First-principles data

At the r2SCAN+D4 level, NbO2F in Amm2 shows a ΔH<sub>f</sub> of -3.0 eV atom⁻¹.
At the r2SCAN+U level, triclinic V<sub>5</sub>O<sub>8</sub> in P-1 shows a maximum local magnetic moment of 1.49 Bohr magnetons, a μ_0M_s of 0.79 T and an E(lowest non-FM order) − E(FM) of 9 meV per magnetic atom.